Simulation summary

| crystal | symmetry | case | functional | remark | result |
|---|---|---|---|---|---|
| copper cadmium tin sulfide | P1 | - | WC | doubtful: it includes the strain energy of another functional's geometry | relative energy E_rel (reference: I-42m ordering) 69.95 meV/atom |
| Mn2In3 | P4/m | - | r²SCAN | not the ground state | cell volume per atom 20.3 A^3/atom |
| SrCaAg2AsP | P-3m1 | +3% biaxial strain in the (0001) plane | SevenNet-0 (machine-learned potential) | - | E(ε) − E(0) 16.04 meV/atom; direction-averaged in-plane stress σip (positive for tension) 3.533 GPa |
| CrNb3C2N2 | P3m1 | - | HSE12+SOC | - | electronic DOS in a window of about ±0.2 eV centered on the Fermi energy 0.191 states/eV per atom |
| Tl4Sb3PS4 | Cm | - | GGA-PBEsol | - | cell volume per atom 27.1 A^3/atom |
| Ba4TeSI2 | Cmmm | - | r²SCAN | - | cell volume per atom 39.9 A^3/atom |
| Hf2TeSH2Br2 | Pm | - | SevenNet-l3i5+D3(BJ) (machine-learned potential) | - | K0 63 GPa |
| CuPdSn6 | R-3 | - | SG4 | - | electronic DOS in a window of about ±0.2 eV centered on the Fermi energy 0.408 states/eV per atom |
| PtIrNi2Al4 | Pmm2 | - | r²SCAN | - | electronic DOS in a window of about ±0.2 eV centered on the Fermi energy 0.327 states/eV per atom |
| InTlF6 | P-3 | - | SCAN+rVV10 | doubtful: it includes the strain energy of another functional's geometry | relative energy E_rel (reference: R-3 ordering) -2.262 meV/atom |
| MnCrF5 | C2/c | - | HSE06 | - | E_form -2.99 eV atom⁻¹ |
| IrO2 | P42/mnm | - | r²SCAN | - | electronic DOS in a window of about ±0.2 eV centered on the Fermi energy 0.485 states/eV per atom |